Simulation summary

hexagonal ZnO (zinc oxide) in P6_3mc, growth-type intrinsic stacking fault (I1) on (0001) by r2SCAN (remark: not checked against measurements) -> fault energy per unit area 34.1 mJ/m², unrelaxed fault energy 34.4 mJ/m²
the gas-phase ion-pair formation e⁻ + Si(vinyl)F → SiF⁺ + C2H3⁻ + e⁻ by r2SCAN-D4//ωB97X-D3(BJ) (remark: not checked against measurements) -> thermochemical reaction threshold ΔE(0 K) 10.54 eV
a single Mo adatom on Ta(110) with Ag in a quarter of its top layer by r2SCAN+rVV10 (remark: the added element's arrangement is assumed) -> nearest-neighbor Ta distance at the lowest-energy site 2.36 angstrom, adatom height at the lowest-energy site, relative to the outermost atom of the clean surface 1.40 angstrom, Bader charge in the most favourable adsorption site -0.36 e, absolute Hirshfeld spin moment of the adatom at its most stable site 0.00 Bohr magnetons
Rh3/(OH + H)/Si(100)-(2×1) (one pair on each dimer, all OH on the same side of the row), lowest energy found, reactions with the surface allowed by r2SCAN+rVV10 (remark: may include a change of the surface itself; an atom lies within the surface; it reacts with the surface, and a lower structure may well be missing) -> shortest Rh-Rh internuclear distance in the cluster 2.95 angstrom, shortest bond length to surface Si 2.22 angstrom, cluster charge by Bader (QTAIM) partitioning -3.35 e, Hirshfeld-partitioned net spin moment on the supported cluster 0.0 Bohr magnetons, cluster/support interaction energy with the isolated cluster kept at its adsorbed geometry (positive for attraction) 13.65 eV
cubic RuAl (ruthenium aluminide) in Pm-3m, Cl diffusing interstitially, in 1 bar HCl + 1 bar H2, dilute limit assumed, compound phases excluded by r2SCAN+rVV10 + harmonic transition-state theory on rescaled r2SCAN geometries and vibrations (remark: not checked against measurements; the small cell strains the saddle, raising its energy) -> base-10 logarithm of the permeability in atoms per meter per second at 100 °C -76.5, base-10 logarithm of the permeability in atoms per meter per second at 400 °C -34.7, base-10 logarithm of the permeability in atoms per meter per second at 800 °C -15.2
gas-phase reaction LaCp2Cl → LaCp2 + Cl by PBE0-D3(BJ) -> initial-state La-Cl bond length for the ligand that is lost 2.638 angstrom, total WMBO to the leaving ligand 0.90, relaxed stretching force constant of the bond being broken 135 N/m, QTAIM charge of the leaving ligand in the reactant -0.76 e, vertical electronic dissociation energy (unrelaxed fragments) 525 kJ mol⁻¹
ZB GaN containing 16.7% magnesium and 16.7% silicon (cation basis), stress-free, Ga32Mg8Si8N48 SQS supercell, one configuration by r2SCAN+rVV10 -> effective coordination number (ECN) of N 3.7, average bond length of N 1.906 angstrom
beta-gallium oxide in C2/m, Cu_Ga center, Ga site with 6 O ligands, mean bond length 2.00 Å, net spin moment 2 μB when the charge is 0 and 1 μB when it is -1 by r2SCAN (remark: the host also self-traps holes; such values missed their lab check) -> photoluminescence linewidth at 0 K for recombination of a valence-band hole with the defect in charge state -1 0.48 eV
H_i in a-In-Zn-O (In:Zn = 1:1), S4 (162-atom structural model) by HISS + transition-state theory with r2SCAN prefactors (remark: a learned potential made the glass; the activation energy is too high, to judge by measurements; the highest saddle's energy is only estimated; corrected for the glass's own relaxation) -> activation energy for defect diffusion (charge +1, 100–400 °C) 1.35 eV, log10 of the Arrhenius prefactor of the diffusivity in cm²/s for charge +1 between 100 and 400 °C -1.8
cubic TaC (tantalum carbide) in Fm-3m, Au_Ta center by PBEsol on r2SCAN geometries (remark: not checked against measurements) -> solution energy of Au relative to bulk Au and bulk Ta 6.92 eV
the gas-phase reaction SiH2(NHtBu)2 + HF → SiHF(NHtBu)2 + H2 by transition-state theory on ωB97M(2)//PBE0-D3(BJ) (remark: not checked against measurements; the barrier from the reactants' complex may be much higher) -> log10(k′/s⁻¹), with k′ the pseudo-first-order rate constant at 100 Pa co-reactant and 200 °C -9.9, log10(k′/s⁻¹), with k′ the pseudo-first-order rate constant at 100 Pa co-reactant and 300 °C -7.7, log10(k′/s⁻¹), with k′ the pseudo-first-order rate constant at 100 Pa co-reactant and 400 °C -6.2
amorphous indium gallium zinc oxide with an atomic ratio of In:Ga:Zn = 3:1:2, O atom (neighbours Zn at 2.01 Å (which has 5 O), In at 2.06 Å (4 O), In at 2.10 Å (6 O); 2.47 Å from the defect) at an O vacancy holding one H (charge +1; as H on metal; the missing O was bonded to 3 In and 1 Zn; nearest metals Zn at 1.8 Å, In at 2.1 Å, In at 2.5 Å, In at 2.6 Å and Zn at 3.6 Å) by r2SCAN ΔSCF (remark: not checked against measurements; a learned potential made the glass; without the cell's charged background, about 0.2 eV higher per unit of positive charge) -> O 1s core-level binding energy shift relative to the O average in the defect-free film -0.49 eV
wet-etch step in which HF in water breaks the Ge-Sn bond of the GeSn cluster model GeF3-SnH3, microsolvated by 3 extra waters, 1 mol/L etchant, associative route by LC-ωPBE-D3(BJ)/SMD//B3LYP-D4 (remark: this method missed its lab check) -> effective activation Gibbs energy at 25 °C (maximum rise above the lowest preceding minimum, reactants included) 201.2 kJ mol⁻¹, lg(k/s⁻¹) per bond from Eyring theory at 25 °C and c(etchant) = 1 mol/L -22.5
an extra Mo atom in amorphous Nb2O5, charge +6, mean over cells by RPA on r2SCAN's orbitals (remark: not checked against measurements; a learned potential made the glass; a saddle is unconfirmed; a lower path may be missing; from 1 of 2 cells) -> Em − Em(r2SCAN) for migration 10 Å from the lowest site 0.27 eV
splitting of chemisorbed AlH2Br into adsorbed AlHBr and a hydrogen adatom on Al-terminated Al3Ti(110) by optB88-vdW//rev-vdW-DF2 (remark: this method puts whole depositions too far uphill) -> ΔE of reaction with adsorbates at infinite separation 0.08 eV
intermediate of the gas-phase ligand exchange TiCpCl3 + AlH3 → TiHCpCl2 + AlH2Cl, total spin 0, having both the existing and the new bonds by ωB97X-D3(BJ) -> distance between the Ti and Cl atoms whose bond is broken in the reaction 2.50 angstrom, Mayer bond order (MBO) of the Ti–Cl bond cleaved during the reaction 0.58, distance between the Al and H atoms whose bond is broken in the reaction 1.68 angstrom, Mayer bond order (MBO) of the Al–H bond cleaved during the reaction 0.45, Ti–H separation for the bond created by the reaction 1.81 angstrom, MBO of the Ti–H bond that forms in the reaction 0.49
coherent epitaxial GaP film on Si(001), mean line of the regular Si atoms inside the Si in a stack by HSE06 ΔSCF (remark: one small model of the interface) -> Si 2p core-electron binding energy (CEBE) from the Si VBM, with one-line calibration to experiment 99.10 eV
the aqueous cleavage of the Si-O bond of Si(OH)2F-OSi(OH)3 (a cluster model of SiO2) by HO2⁻ (keeping its O-O bond), 3 further explicit waters, etchant at 1 mol/L, associative path by r2SCAN-D4/SMD//B3LYP-D4 (remark: this method missed its lab check) -> free energy of the pre-reaction complex with respect to the isolated reactants at 25 °C -40.2 kJ mol⁻¹, Gibbs energy of activation Δ‡G for TS1 measured from the isolated reactants (formation of the Si-O bond, 25 °C) -10.0 kJ mol⁻¹, Gibbs free energy of the intermediate (adduct) relative to the separated reactants at 25 °C -34.7 kJ mol⁻¹, free energy of the second transition state (Si–O bond breaking) relative to the isolated reactants at 25 °C 14.1 kJ mol⁻¹, ΔG of the product complex vs. separated reactants (25 °C) -24.4 kJ mol⁻¹
the gas-phase dissociative ionization e⁻ + Mo(PhEt)(CO)2 → Mo(CO)2⁺ + PhEt + 2 e⁻, PhEt: ethylbenzene by PBE0-D3(BJ)//ωB97X-D3(BJ) (remark: not checked against measurements) -> thermochemical reaction threshold ΔE(0 K) 10.07 eV
Mo3Si in Pm-3n, 0.2 at.% excess Si by PBEsol + transition-state theory with r2SCAN vibrations (remark: the same calculation in r2SCAN missed its lab check on diffusion in compounds; a lower path may exist) -> activation energy for net-transport (non-tracer) diffusion of whole formula units at 300 °C 3.19 eV, base-10 logarithm of the diffusion coefficient for net transport of the compound as whole formula units, non-tracer, in cm²/s, at 100 °C -47.4, base-10 logarithm of the diffusion coefficient for net transport of the compound as whole formula units, non-tracer, in cm²/s, at 300 °C -32.4, base-10 logarithm of the diffusion coefficient for net transport of the compound as whole formula units, non-tracer, in cm²/s, at 400 °C -28.2
a-SiO2 surface at a coverage of 4.1 F nm⁻², etch step (*O)2SiF2 + HF(g) → (*O)SiF3 + *OH (HF breaking the Si-O back bond), central Si with r(Si–F) = 1.56, 1.58 Å and r(Si–O) = 1.60, 1.61 Å before reaction, scissile bond 1.61 Å, A_cell = 1.45 nm² by transition-state theory on HSE06-D3(BJ)//r2SCAN+rVV10 (remark: r2SCAN+rVV10 missed its lab check on barriers; one patch of a glass that a learned potential made; one site of one small amorphous model; the surface is metastable, as it has a lower form) -> base-10 logarithm of the reaction rate in s⁻¹ per unoccupied site, starting from the gaseous reactant at 1 Torr and 25 °C -11.6, base-10 logarithm of the reaction rate in s⁻¹ per unoccupied site, starting from the gaseous reactant at 1 Torr and 250 °C -5.6, base-10 logarithm of the reaction rate in s⁻¹ per unoccupied site, starting from the gaseous reactant at 1 Torr and 600 °C -2.4, log₁₀ of the surface reaction rate constant k (s⁻¹) from the adsorbed state at 25 °C -4.7, log₁₀ of the surface reaction rate constant k (s⁻¹) from the adsorbed state at 250 °C 2.3
oxygen vacancy (V_O) in amorphous indium gallium zinc oxide with In:Ga:Zn = 10:1:1, S7 (177-atom structural model) by HSE06 (relaxed in HSE06) + transition-state theory with r2SCAN prefactors (remark: a learned potential made the glass; not checked against measurements; the highest saddle's energy is only estimated; corrected for the glass's own relaxation) -> log₁₀(D / cm² s⁻¹) in charge state +2 at 100 °C -17.3, log₁₀(D / cm² s⁻¹) in charge state +2 at 200 °C -14.1, log₁₀(D / cm² s⁻¹) in charge state +2 at 300 °C -12.1, log₁₀(D / cm² s⁻¹) in charge state +2 at 400 °C -10.6
a-TiO2 with an OH site density of 4.1 sites/nm², reaction Hacac → acac* + H* (by O-H scission; Hacac = acetylacetone (enol)), cell footprint 1.46 nm² by r2SCAN+rVV10 (remark: one patch of a glass that a learned potential made) -> r(H–O) for the bond formed, product structure 1.01 angstrom, r(O–Ti) for the bond formed, product structure 1.98 angstrom
baddeleyite-type hafnium oxide, V_O–Mg_Hf, charge state -2, at the O site coordinated by 4 Hf at 2.14–2.25 Å by r2SCAN (remark: such values missed their lab check, which had only other elements; the frozen core may make Hf's shifts 10 to 20% too large) -> initial-state shift in Hf 4f core-electron binding energy (ΔCEBE) from its perfect-crystal value, for a single atom 2.6 Å from the defect center -0.75 eV, initial-state shift in Hf 4f core-electron binding energy (ΔCEBE) from its perfect-crystal value, for a single atom 2.7 Å from the defect center -0.80 eV, initial-state shift in Hf 4f core-electron binding energy (ΔCEBE) from its perfect-crystal value, for a single atom 3.0 Å from the defect center -0.56 eV, initial-state shift in Hf 4f core-electron binding energy (ΔCEBE) from its perfect-crystal value, for a single atom 3.3 Å from the defect center -0.58 eV